Computed values

At the HSE06@PBE level, a 2D sheet of calcium zinc chloride Ca2ZnCl6 shows an ionization potential of 8.91 eV. At the HSE06 level, a 2D sheet of ordered W0.5Mo0.5Se0.5Te1.5 (remark: doubtful) shows an ionization potential of 5.07 eV.